First-principles data

Within r2SCAN meta-GGA, La2AgAuO6 in No. 6 is found to have a mean nearest-neighbour (NN) distance of gold for a coordination number of 4 of 1.992 angstrom and a mean nearest-neighbour (NN) distance of silver for a coordination number of 4 of 2.001 angstrom.
La2Ag3AuSi4 in No. 21 was studied in r2SCAN meta-GGA, where its mean nearest-neighbour (NN) distance of gold for a coordination number of 4 equals 2.595 angstrom.